| Compound | Symmetry | Theory | G<sub>iso</sub> [GPa] | Aggregate Young's modulus [GPa] | Isotropic Poisson's ratio | Elastic constant C<sub>11</sub> [GPa] | Elastic constant C<sub>12</sub> [GPa] | Elastic constant C<sub>13</sub> [GPa] |
|---|---|---|---|---|---|---|---|---|
| alpha-BiB<sub>3</sub>O<sub>6</sub> | C2 | rev-vdW-DF2 | 30.1 | 74.3 | 0.234 | 214 | 62.9 | 65.2 |
| NbFeSb half-Heusler | - | HSEsol | 98.1 | 254 | 0.293 | 390 | 111 | 111 |